Simulation summary

* gas-phase dissociative electron attachment e⁻ + AsH2(OSiMe3) → AsH(OSiMe3)⁻ + H: ωB97M-V//ωB97X-D3(BJ) (remark: not checked against measurements) 0 K thermochemical threshold energy 1.75 eV
* Ru (ruthenium) (space group P6$_{3}$/mmc, #194), freestanding 0.64 nm (0001) film, thickness: 3 atomic layers, top-side adsorbate: ordered F at 7.9 atoms/nm², temperature: 300 K, transport direction: [1$\bar{1}$00]: RPBE on rescaled r²SCAN geometries (remark: not checked against measurements) ballistic electrical conductance per unit transverse length 11.9 G₀/nm, conductance per unit cross-section in the ballistic limit 1.43 ×10¹⁵ S/m², ballistic conductance per unit area normalised by its bulk value 1.03, conductivity relative to bulk at the same constant relaxation time 0.901, ballistic conductance normalised by that of the bare film for the same transport direction 0.910